tetragonal AgCu4Hg8Ga3S16 in No. 82 | r²SCAN | total magnetic moment per atom: 0.00 Bohr magnetons per atom
tetragonal SrCa2F6 in No. 139 | r²SCAN | total magnetic moment per atom: 0.00 Bohr magnetons per atom
Th3Ni in Cmcm | r2SCAN+rVV10 | total magnetic moment per atom: 0.00 Bohr magnetons per atom
monoclinic CoAs2 | r²SCAN | total magnetic moment per atom: 0.00 Bohr magnetons per atom
cubic NiCd in No. 227 | r²SCAN | total magnetic moment per atom: 0.23 Bohr magnetons per atom
monoclinic TaVO5 in No. 15 | r2SCAN+U | total magnetic moment per atom: 0.00 Bohr magnetons per atom
mullite-type Al5O6(BO3) | r²SCAN | total magnetic moment per atom: 0.00 Bohr magnetons per atom
rhombohedral Y2AsS in No. 166 | r2SCAN+rVV10 | total magnetic moment per atom: 0.00 Bohr magnetons per atom
monoclinic Na2CeO3 in No. 15 | r²SCAN | total magnetic moment per atom: 0.00 Bohr magnetons per atom
monoclinic Pd2PbBi in No. 8 | r²SCAN | total magnetic moment per atom: 0.00 Bohr magnetons per atom
ferberite (FeWO4) in P2/c | HSE | total magnetic moment per atom: 0.00 Bohr magnetons per atom
rhombohedral AgBi3 in No. 166 | r2SCAN+rVV10 | total magnetic moment per atom: 0.00 Bohr magnetons per atom
monoclinic PuFeSi2 in No. 11 | r²SCAN | total magnetic moment per atom: 0.00 Bohr magnetons per atom
hexagonal Ba5Pa3Te12 in No. 189 | r²SCAN (remark: the magnetic order is undecided) | total magnetic moment per atom: 0.05 Bohr magnetons per atom
PbMg26Se27 in Fm-3m | r2SCANh | total magnetic moment per atom: 0.00 Bohr magnetons per atom
monoclinic KCu3S2 in No. 12 | r2SCANh | total magnetic moment per atom: 0.00 Bohr magnetons per atom